Simulation summary

antimony sulfoiodide (SbSI) [#12] by LDA (remark: without LO-TO splitting) -> highest zone-center phonon frequency 301 cm⁻¹
Cu2ZnI4 [#121] by PET-MAD-S 1.6 (machine-learned potential) (remark: without LO-TO splitting) -> highest zone-center phonon frequency 177 cm⁻¹
LiAgGa2S4 [#121] by r2SCAN (remark: without LO-TO splitting) -> highest zone-center phonon frequency 394 cm⁻¹
magnesium bromide (MgBr2) [#122], on the lattice of MgCl2 by r2SCAN (remark: doubtful: it relaxed to a cell whose proportions differ from the given one's by over 8%; without LO-TO splitting) -> highest zone-center phonon frequency 320 cm⁻¹